{"compound": "La2S2BrI", "space_group": "Pmm2, #25", "method": "rVV10", "remark": "doubtful: it relaxed to a cell whose proportions differ from the given one's by over 8%; without LO-TO splitting", "maximum zone-center phonon frequency (no LO-TO splitting) [cm^-1]": 259}